DFT results

When a free-standing (112) slab of tetragonal (P42/nmc) HfO₂ with 8 cation layers (1 adsorbed H₂O per face per 36 Å² surface unit cell, indices based on a 3.6 × 3.6 × 5.2 Å unit cell) is calculated with r2SCAN+rVV10 (remark: not checked against measurements; it may have no barrier to the lower form; only metastable), the ⟨M–O⟩ bond length of 3-coordinated surface O atoms is 2.08 Å, the average net atomic charge (Bader) of surface oxygen with 3 cation neighbors is -1.30 e, the mean d(M–OH) for surface OH bonded to 1 cation is 1.95 Å and the net Bader charge averaged over surface OH units each bonded to 1 metal ion is -0.63 e.